Simulation summary

When a C atom (bonded to 3 C and Hf; one of 2 alike) of intact adsorbed Hf(MeCp)2Me(OMe) on Ru(0001) surface with a 1/4 ML p(2×2) oxygen adlayer in hcp hollow sites (coverage 0.57 per nm²) is calculated with r²SCAN+rVV10 (remark: at best metastable, as a reacted form is lower), the min. C-C bond distance is 1.41 Å, the longest C–C bond is 1.48 Å, the C-Hf bond distance is 2.58 Å and the vertical distance above the highest heavy atom of the adsorbate-free surface is 2.5 Å.
When a surface Al atom (bonded to 3 O, and to Cl of the adsorbate; 0.1 Å below the adsorbate-free surface's top heavy atom) beside reacted BCl3 (split into BCl2 (on Al and O) and Cl (on Al)) on bare amorphous Al2O3 (coverage 0.90 per nm²) is calculated with HSE06 ΔSCF on r²SCAN+rVV10 geometries (remark: its lab check passed, but had no case like this; one small patch, and a learned potential made the glass; its calibration, in a metal, may not carry over; other products may be lower), the E_B(Al 2p3/2) (adsorbate-free surface E_vac = 0, calibrated to one experimental line) is 80.65 eV.
We ran transition-state theory on HSE06-D3(BJ)//r²SCAN+rVV10 with a CCSD(T) cluster correction on the reaction O-InMe2* + H2O2 → O-InMe(OMe)* + H2O (oxidant's insertion; following O-H* + InMe3 → O-InMe2* + CH4; the grafted In is bonded to one O and one OH of the surface) on α-cristobalite SiO₂(101) at a hydroxyl coverage of 4.9 nm⁻² (one OH per silanol Si) (1.63 nm² cell) (remark: not checked against measurements; a higher saddle may lie on the way; other bonds change too) and found that its base-10 logarithm of the forward reaction rate constant (s⁻¹) from the adsorbed complex at 300 °C is 1.9 and its base-10 logarithm of the forward reaction rate constant (s⁻¹) from the adsorbed complex at 400 °C is 3.7.
When an O atom (bonded to S, and to Hf of the surface; one of 2 alike) of intact adsorbed SO2 on OH-terminated m-HfO₂(1̄11) (terminal OH: 2.3 nm⁻², bridging OH: 2.3 nm⁻²) (coverage 0.76 per nm²) is calculated with r²SCAN+rVV10, the O-S bond distance is 1.51 Å, the bond length between adsorbate O and surface Hf is 2.25 Å and the vertical distance above the highest heavy atom of the adsorbate-free surface is 0.4 Å.
When the Al_{Si}–N_{O} complex in tetragonal HfSiO₄ (#141) (charge +1, spin 1/2, about C1 symmetry, nucleus: N with 1 O at 1.43 Å, 1 Al at 1.94 Å and 1 Hf at 2.15 Å, part of the defect and with the most spin) is calculated with PBEsol on HSE06 geometries (remark: this charge is never the stable one), the ¹⁴N isotropic hyperfine coupling constant is 24.5 MHz, the axial part b of the ¹⁴N hyperfine interaction (A∥ = a_iso + 2b) is 38.5 MHz, the ¹⁴N quadrupole coupling constant e²qQ/h is -7.13 MHz and the net unpaired spin inside the atomic Voronoi polyhedron is 0.746 electrons.
We ran rev-vdW-DF2 on the reaction Si2H6* → 2 SiH3* on Co/Si-terminated CoSi(100) precovered with 2.6 acac per nm² (1.56 nm² cell, acac: acetylacetonate) (remark: not checked against measurements; the surface itself rearranges; the layer rearranges into a higher form than its reference, and a lower one may exist; it may split as it lands) and found that its reaction energy with each species adsorbed separately is -0.21 eV.
When the point defect Cu_{Ga} in β-Ga₂O₃ (octahedral Ga site, neutral, 2 unpaired electrons) is calculated with PBEsol (partly with r²SCAN force constants) + T-matrix (remark: not checked against measurements; leaves out scattering by the defect's spin or reorientation), the lowest resonance frequency in phonon scattering from the phase shifts, including broad resonances is 4.9 THz.
We ran r²SCAN+rVV10 on rev-vdW-DF2 geometries on an ordered monolayer of the phosphonic acid C12H11O3P (R-PO(OH)2 → RPO3H* + ½ H2, R = biphenyl-4-yl) on pristine Ir(111) (3.93 molecules per nm², 2 per cell) (remark: not checked against measurements) and found that its work function of the bare surface is 5.65 eV.
We ran r²SCAN molecular dynamics on one impact of a neutral 15 eV Ar atom on GaN(0001) covered with ¾ Cl per top-layer Ga (incident along the normal, aimed at a point 0.1 Å from the highest Ga atom, on a line that passes 1.78 Å from Cl 1.8 Å above the top and 1.85 Å from Cl 1.8 Å above the top, slab at 0 K, depths below the host's highest atom, negative above it) (remark: one trajectory, not a mean) and found that its slab KE at t = 386.5 fs is 4.93 eV.
We ran rev-vdW-DF2 on an isolated Ti adatom on monolayer WS₂ under 3% biaxial tensile strain (remark: the same calculation in r2SCAN+rVV10 missed its lab check on metal adatoms; a closer site of lower spin may have been missed) and found that its adatom adsorption energy E_ads (gas-phase atom as zero, negative if bound) is -2.327 eV.
When vacancy-assisted zirconium migration in tetragonal Nb₄N₃ (#139) (on Nb's site, paired with a vacancy of Nb) is calculated with r2SCAN (remark: not checked against measurements), the vacancy–solute binding energy, positive for attraction is 0.05 eV.
We ran r2SCAN on an O atom (bonded to 3 In and 1 Zn; 2.93 Å from the defect) at an O vacancy (charge +2; the missing O was bonded to 2 In and 2 Zn; nearest metals Zn at 2.1 Å, In at 2.3 Å, Zn at 2.5 Å, In at 3.0 Å and In at 3.6 Å) in a-InZnO (In:Zn = 1:1) (remark: such values missed their lab check; a learned potential made the glass; includes a lasting rearrangement of the glass) and found that its C_Q(¹⁷O) is -3.29 MHz and its EFG tensor asymmetry is 0.62.
When a C atom (in C4H11NSi; bonded to 2 H and C, and to 3 Mo of the surface) of reacted SiH3(NEt2) (split into C4H11NSi (on Mo) and 2 × H (on Mo)) on pristine Mo(110) (coverage 0.89 per nm²) is calculated with r²SCAN on r²SCAN+rVV10 geometries (remark: other products may be lower), the C Bader charge (ground state) is -0.50 e, the Bader atomic charge q(C) in the core-hole final state, hole charge counted is -1.21 e and the adsorbate Bader electron gain in the core-hole state (overstates charge transfer) is 0.67.
When beryllium interstitial migration in hexagonal ZrB₂ (#191) is calculated with r2SCAN (remark: not checked against measurements; may not be converged with the cell's size), the solution energy at the highest saddle point, relative to bulk Be is 7.30 eV.
When an In atom (with a share of the trapped electrons; neighbours O at 2.16, 2.19, 2.26, 2.29 and 2.35 Å; nearest metal In at 2.75 Å; 2.08 Å from the defect) at an O vacancy (charge 0; the missing O was bonded to 4 In; nearest metals In at 1.8 Å, In at 2.1 Å, In at 2.3 Å, In at 2.7 Å and Ga at 3.7 Å) in a-InGaO (In:Ga = 2:1) is calculated with r²SCAN ΔSCF (remark: not checked against measurements; a learned potential made the glass), the ΔE_B(In 3d) with respect to the pristine-film In average is -0.39 eV.
When an O atom (bonded to 1 In and 3 Zn; 3.27 Å from the defect) at an O vacancy holding two H (charge +2; as one H on metal and a hydroxyl; the missing O was bonded to 2 In, 1 Ga and 1 Zn; nearest metals Zn at 2.0 Å, In at 2.2 Å, In at 2.3 Å, Ga at 2.5 Å and In at 3.4 Å) in amorphous In-Ga-Zn oxide (In:Ga:Zn = 1:2:1) is calculated with r2SCAN (remark: such values missed their lab check; a learned potential made the glass), the C_Q(¹⁷O) is -2.37 MHz and the EFG tensor asymmetry is 0.85.
When the C_{N}–C_{N} complex in AlN (charge +4, Cs symmetry, atom: one of the defect's two C, with 1 C and 2 Al as neighbours) is calculated with r2SCAN, the Einstein frequency along the stiffest axis (all other atoms fixed) is 1304 1/cm, the middle principal Einstein frequency of the atom with the rest of the lattice held fixed is 528 1/cm and the Einstein-oscillator wavenumber ν̃_E for one atom vibrating along its axis of smallest force constant in an otherwise rigid lattice is 249 1/cm.
When IrSi (Pnma) (MnP-type structure, axes b < a < c, in shear on (101) along [010], other stresses relaxed) is calculated with r2SCAN, the modulus of rigidity at low strain is 114 GPa.
We ran RPBE on a single Sn adatom on clean RuAl(110) (remark: the same calculation in r2SCAN+rVV10 missed its lab check on barriers) and found that its lowest-barrier direction's hop activation energy is 0.636 eV.
We ran RPBE on hexagonal Be (#194) (in shear on (0001) along [2-1-10], other stresses relaxed) (remark: the same calculation in r2SCAN missed its lab check) and found that its ideal shear strength (first maximum of the true stress) is 18.7 GPa.
We ran transition-state theory on HSE06-D3(BJ)//r²SCAN+rVV10 on the reaction O-H* + InMe3 → O-InMe2* + CH4 (first ligand exchange) on hydroxylated monoclinic ZrO₂ (1̄11) with terminal OH, bridging OH and H₂O densities of 2.3, 2.3 and 2.3 nm⁻² respectively (1.33 nm² cell) (remark: r2SCAN+rVV10 missed its lab check on barriers; other bonds change too) and found that its log10 of the surface reaction rate constant in s⁻¹, starting from the adsorbed state, at 100 °C is 5.0, its log10 of the surface reaction rate constant in s⁻¹, starting from the adsorbed state, at 200 °C is 6.7, its log10 of the surface reaction rate constant in s⁻¹, starting from the adsorbed state, at 300 °C is 7.8 and its log10 of the surface reaction rate constant in s⁻¹, starting from the adsorbed state, at 400 °C is 8.6.
We ran r²SCAN molecular dynamics on one impact of a neutral 25 eV Ar atom on Ge(100)-(2×1), with one Cl on each dimer atom (incident along the normal, aimed at a point 0.1 Å from the highest Ge atom, on a line that passes 0.70 Å from Cl 2.0 Å above the top and 0.10 Å from Ge at the top, slab at 0 K, depths below the host's highest atom, negative above it) (remark: one trajectory, not a mean) and found that its slab KE at t = 293.6 fs is 7.17 eV and its slab KE at t = 461.6 fs is 6.89 eV.
When a Si vacancy near the interface of coherently strained Ge on Si(001) (7.5 Å into the Si from interface 1, at a site bonded to 4 Si) is calculated with HISS (remark: one site in one model; one charge is only metastable; the same calculation in HSE06 missed its lab check), the Fermi energy relative to the Ge VBM at which charge states 0 and -1 are equally stable is -0.12 eV.
We ran rev-vdW-DF2 on the SiBr₂CH₃ adsorbate on a Mo/Si-terminated (110) slab of tetragonal MoSi₂ (remark: this method missed its lab check) and found that its energy of formation from CH₄(g), SiH₄(g), HBr(g) and H₂(g) is -3.39 eV.